[r²SCAN+rVV10] P21/c Hf0.5Zr0.5O2 with 12.5% of the cations replaced by Eu, charge-balanced by O vacancies at 3.12% site concentration, stress-free, one quasi-random Hf14Zr14Eu4O62 cell: mean atomic charge of Eu from Bader analysis = 2.21 e, mean atomic charge of Hf from Bader analysis = 2.71 e, mean atomic charge of Zr from Bader analysis = 2.67 e, mean atomic charge of O from Bader analysis = -1.36 e